Calculated properties

Compound; Space group; System; Method; Result; experimental value
SbAlO3; R3m; -; r2SCAN+D3(BJ); E_form -2.3 eV atom⁻¹; -
C; Fd-3m; +3% shear strain between [110] and [001]; PET-OMAD-S (machine-learned potential); "average lattice thermal conductivity at 300 K 2017 W/m·K; mean κ_lat of the monoisotopic crystal at T = 300 K 2701 W/m·K"; unstrained C (diamond, Fd-3m): thermal conductivity 19.5 W/(cm K) (300 K)
HgGa3Ti4; I4/mmm; at the lattice parameters of Ti4Cu3Hg; DFT-HSE06; computed bandgap 0.0 eV; -
Cu2SiS3; Cmc21; biaxial ε_∥ = -3%, (001) plane; PBE0-1/3; lowest Γ-point phonon frequency excluding acoustic modes (imaginary reported as negative) 69.90 1/cm; -